Simulation summary

Compound  Symmetry  Case  Functional  Electron affinity χ [eV]
SrZnNiF6  P-31c  (10-11) surface, ending in F (out of SrF2) over Zn, F, F, F and Ni, from the bulk band edges  r2SCAN+U  2.49
stibnite Sb2S3  Pnma  (201) surface, ending in 2 Sb over 2 S, 2 S, S (out of SbS), Sb (out of SbS), Sb, half a plane of S and 2 S, from the bulk band edges  r2SCAN+rVV10  4.29